{"formula": "monoclinic V4O9", "sg": "C2/m", "xc": "r2SCAN+D4", "remark": "the magnetic order is undecided", "net magnetic moment [μB per atom]": 0.2}